According to r2SCAN+U, Co1 Fe1 Li2 O4 [#15] has a number of 3d electrons per cobalt atom in filled states of 6.8, a normalized first moment of the occupied Co 3d projected density of states about the VBM of -5.29 eV, a number of 3d electrons per iron atom in filled states of 5.7, a normalized first moment of the occupied Fe 3d projected density of states about the VBM of -5.86 eV, a number of 2p electrons per oxygen atom in filled states of 5.2 and a normalized first moment of the occupied O 2p projected density of states about the VBM of -3.01 eV. According to hybrid DFT (HSE06), cubic CaAuBi has a computed band gap in the presence of spin-orbit coupling of 0.00 eV.